Simulation summary

Calculations on ZnBeSi2N4 [P21] with mBJ yield a calculated mBJ band gap of 5.38 eV.